Calculated properties

crystal	theory	remark	shortest distance to an Zn atom at the transition state of the lowest-barrier hop [Å]	height h at the TS of the most favorable hop, above the top atom of the clean surface [Å]	Bader charge at the saddle point of the lowest-barrier hop [e]	magnitude of the adatom's Hirshfeld spin moment at the transition state of the lowest-barrier hop [μ_B]
a single Mo adatom on two layers of pseudomorphic Zn on Cu(111)	r2SCAN+rVV10	functionals disagree on its spin; the added element's arrangement is assumed	2.65	1.99	0.32	4.39